Calculated properties

Calculations on an O atom (neighbours Ga at 1.83 Å (which has 4 O), Ga at 1.86 Å (3 O), Zn at 1.97 Å (4 O); 3.02 Å from the defect) at an O vacancy (charge 0; the missing O was bonded to 1 In, 1 Ga and 1 Zn; nearest metals Zn at 1.3 Å, Ga at 2.0 Å, In at 2.4 Å, Ga at 3.2 Å and Ga at 3.5 Å) in amorphous InGaZnO4 quenched at 270 K/ps with LAK with a full core hole on r2SCAN geometries (remark: such values missed their lab check; a learned potential made the glass) yield an O K-edge XAS onset shift vs. the same atom in the defect-free structure of -0.27 eV and an O K-edge XAS centroid shift vs. the same atom in the defect-free structure of 0.11 eV.